Simulation summary

Ba2Zr6O13 (#12), Li_i[0] defect, supercell of 42 atoms | DFT (PBEsol) | DOS near E_F (about ±0.4 eV) 0.239 states/eV per atom
GeAs2Te4 (#166) | rVV10 | calculated widest band gap in the vicinity of the Fermi level 0.216 eV | calculated energy gap between occupied and unoccupied states 0.216 eV
CdZn3Se2Te2 (#156) | DFT (r2SCAN) | formation energy from the elements -0.6 eV per atom
K2PbSeTe(010) surface (#11), 11.3 Å thin film | PET-MAD-S 1.6 (machine-learned potential) | surface formation energy 0.3 J/m2
ZnMoO4 (zinc molybdate) (#13), Se_Mo defect, 1/4 substitution | hybrid DFT (HSE06) | energy of substitution 6.3 eV
Ca4PtAu(101) surface (#123), 16.2 Å thin film | DFT (r2SCAN) | surface formation energy 0.5 J/m2
LaBiO4 (#88) | hybrid DFT (HSE06) | formation energy from the elements -2.0 eV per atom
SiTe2, sheet | PBEsol+D3(BJ) | calculated widest band gap in the vicinity of the Fermi level 1.574 eV | calculated energy gap between occupied and unoccupied states 1.574 eV
Sr2OTe (P4/nmm), Bi substituting for Te, 1 in 8 | DFT (r2SCAN) (remark: doubtful: differences from other cells or methods may come from unequal k-meshes, smearings or other settings) | maximum site-projected spin moment 0.517 μ_B
AgCu4F8 (#12), Ag_Cu[0] defect (site 1 of 2), 26-atom simulation cell, with respect to the elemental phases | DFT-LDA (remark: doubtful: it includes the strain energy of another functional's geometry) | formation energy E_f 0.9 eV
Ru2Ni2Cu3(11-20) surface (#160), 6.4 Å thin film | HISS (remark: doubtful) | work function 4.3 eV
USi (uranium monosilicide) (#62) | BEEF-vdW | calculated band gap E_g 0.0 eV
In2Ga5Sb7 (#119), Zn_Ga defect (site 1 of 3), 1/10 substitution | DFT (r2SCAN) | a 4.396 angstrom | lattice parameter c 44.16 angstrom | average nearest-neighbor distance at the 4-coordinate dopant site 2.639 angstrom | volume change per atom -0.407 %
CaZnGa3 (I4mm), (100) surface, 4.1 Å film | hybrid DFT (HSE06) (remark: doubtful: it includes the strain energy of another functional's geometry) | surface formation energy 0.9 J/m2
Ta3Nb4Mn (P4/mmm) | HISS | calculated band gap E_g 0.0 eV
Ga2PAs(110) surface (#29), 9.6 Å thin film | DFT (r2SCAN) | calculated smallest direct gap 0.857 eV; vs experiment: GaP0.5As0.5 (alloy, F-43m): smallest direct gap 2.04 eV (polycrystal, 1e+17 carriers per cm³, 300 K, electroreflectance)
Sc4Co15NiAl4 (#160) | PBEsol+DMFT | largest paramagnetic-state d-shell local moment at long times 0.491 μ_B | maximum equal-time d-shell moment 1.506 μ_B
YbAgBi (#186), As_Bi defect, 1/12 substitution | DFT (r2SCAN) | energy of substitution -0.5 eV
CaPd2InGa, (100)-oriented slab, around 9 Å in thickness, indices relative to the ordered structure's axes | hybrid DFT (HSE06) | calculated band gap E_g 0.0 eV
Cu6TaNbSe8 (#119), Sb_Se defect (next to 3 Cu and 1 Ta), 1/16 substitution | DFT (r2SCAN) | energy of substitution 2.1 eV
VMoAs4(010) surface (#8), 8.2 Å thin film | HSE12s | work function 4.7 eV
Au4Ag5InSn2 (#156), Ga_Sn defect (site 1 of 2), 1/8 substitution | DFT (r2SCAN) | a 3.066 angstrom | lattice parameter c 28.18 angstrom | average nearest-neighbor distance at the 12-coordinate dopant site 2.997 angstrom | volume change per atom -0.937 %
SrAu2SnS4 (I222) | hybrid DFT (HSE06) | calculated band gap E_g 2.1 eV
Ta6AuSb (#115) | hybrid DFT (HSE06) | volume 18 Å³ per atom